Simulation summary

Q: What does DFT-PBE give for a Mo_Pt⁰ center (site 2 of 4) in Pt₄MoTaSi₆ [No. 6] (vs. pure elements, 24 atoms/cell)?
A: The formation energy E_f is 2.1 eV.

Q: What does SevenNet-l3i5 (machine-learned potential) give for an ordered Zr₀.₅Ti₀.₅O₂(100) slab [No. 31] (3.9-Å-thick slab)?
A: The specific surface energy is 0.4 J/m^2.

Task: estimate the DFT-PBE result for a W_Ti center in TiHf₂CN₂ [No. 107] (1/5 substitution) (remark: doubtful: it includes the strain energy of another functional's geometry).
Answer: substitutional energy 3.0 eV

Task: estimate the DFT (r2SCAN) result for a free-standing 2D crystal of Janus PtSSe [No. 156] (layer count 2).
Answer: calculated E_g 0.4 eV

Task: estimate the DFT-PBE result for a C_N center (next to 3 Hf and 3 Zr) in ordered Hf₀.₅Zr₀.₅N [No. 12] (25% C-doped).
Answer: density of states within about 0.4 eV of the Fermi energy 0.283 states/eV per atom

Task: estimate the r2SCAN+D3(BJ) result for a Cl_Te center (site 1 of 3) in ZrHf₂Se₃Te₃ [No. 156] (8.33% Cl-doped).
Answer: unit-cell parameter a 3.833 Å, c lattice constant 19.50 Å, avg. dopant–NN distance (3 neighbors) 2.672 Å and volume change per atom -0.888 %

Task: estimate the PBE+D3 result for a Cd₂AsCl(112̄0) slab [No. 156] (4.4-Å-thick slab).
Answer: ionization energy 5.4 eV

Q: What does DFT-PBE give for a NiAs-type nickel selenide(101̄0) slab (6.3-Å-thick slab)?
A: The WF is 4.9 eV.

Q: What does MACE-MPA-0 (machine-learned potential) give for ordered Sn₀.₅Ge₂.₅N₄ [No. 82]?
A: The shear modulus (VRH average) is 78.98 GPa, the polycrystalline Young's modulus (Hill) is 205.4 GPa, the largest normal-mode wavenumber at the simulation cell's Brillouin-zone center is 773.3 cm-1, the mixing enthalpy with respect to I4̄3d Sn₃N₄ and I4̄3d Ge₃N₄ is 11.60 meV per atom, the Voigt-Reuss-Hill Poisson ratio ν_VRH is 0.300 and the Vickers hardness (empirical model) is 11.93 GPa.

Q: What does DFT (LDA) give for Sb4Se5S [Pmn21]?
A: The m_h* (harmonic average over directions) is 0.867 m₀.

Task: estimate the DFT-PBEsol result for TiZrPbSrO₆ [No. 25] (remark: doubtful).
Answer: electron effective mass m* 0.75 m₀

Task: estimate the DFT (LDA) result for a Sn_Si⁰ center (next to 2 C) in SnSi₃CGe₃ [No. 25] (vs. pure elements, 32 atoms/cell) (remark: doubtful: it includes the strain energy of another functional's geometry).
Answer: formation energy E_f -0.2 eV

Task: estimate the DFT (r2SCAN) result for a free-standing 2D crystal of GeIn₂Te₄.
Answer: WF 5.3 eV

Q: What does DFT (LDA) give for a free-standing 2D crystal of zirconium pentatelluride [No. 63] (layer count 2) (remark: doubtful: the k-points may have missed a band edge, or a crossing of bands)?
A: The CBM depth below vacuum is 4.7 eV.

Task: estimate the HSE06@PBE result for a free-standing 2D crystal of PbFCl-type bismuth oxybromide (1L nanosheet).
Answer: ionization energy 7.9 eV
When BiOBr (P4/nmm) is measured, the ionisation energy is 5.94 eV (as-prepared powder, UPS).

Q: What does MACE-MPA-0 (machine-learned potential) give for TiGeN₂O [No. 8]?
A: The shear modulus (VRH average) is 46.26 GPa, the polycrystalline Young's modulus (Hill) is 116.3 GPa and the Voigt-Reuss-Hill Poisson ratio ν_VRH is 0.257.

Task: estimate the DFT-PBEsol result for Si substituting for P (site 1 of 2) in Pb2Ti2P3F3 [P2/m] (1 in 9).
Answer: unit-cell parameter a 3.962 Å, cell parameter along the b axis 8.912 Å, c lattice constant 4.900 Å, avg. dopant–NN distance (2 neighbors) 2.586 Å and volume change per atom -0.038 %

Task: estimate the DFT-PBE result for a (001) film of Hf2Au (about 12 Å thick, with Mn for the outermost Hf).
Answer: density of states within about 0.2 eV of the Fermi energy 0.685 states/eV per atom, near-E_F spin polarization -30.07 % and largest local magnetic moment (spin contribution) 4.556 Bohr magnetons

Q: What does DFT-PBE give for rock salt magnesium sulfide?
A: The static relative permittivity is 16.
As measured, MgS (Fm-3m) has a static permittivity of 11 (rock salt).

Q: What does DFT-PBE give for a Pd₂PtFe₃(110) slab [No. 123] (5.8-Å-thick slab)?
A: The specific surface energy is 1.9 J/m^2.

Task: estimate the rev-vdW-DF2 result for ordered In₀.₅Ga₀.₅S₀.₅Se₀.₅ [No. 160].
Answer: calculated E_g 0.5 eV

Q: What does DFT (r2SCAN) give for a GaInS₃(010) slab [No. 8] (7.7-Å-thick slab) (remark: doubtful: it includes the strain energy of another functional's geometry)?
A: The specific surface energy is 0.4 J/m^2.

Q: What does DFT (LDA) give for ordered CsSnCl₁.₅Br₁.₅ [No. 38]?
A: The m_h* (harmonic average over directions) is 0.154 m₀.

Task: estimate the PBE0@PBE result for an ordered In₀.₄Al₀.₆As(100) slab [No. 44] (4.1-Å-thick slab).
Answer: calculated E_g^dir 3.079 eV